At the HSE06 level, Nb on Zr's site next to interstitial H in monoclinic ZrO2 in P21/c (charge +1, spin 1/2, about C1 symmetry, nucleus: Zr with 7 O at 2.05 to 2.26 Å, 3.41 Å from the atom with the most spin) (remark: not checked against measurements) shows a ⁹¹Zr nuclear quadrupole coupling constant (NQCC) of -24.9 MHz and an asymmetry of the EFG tensor of 0.18.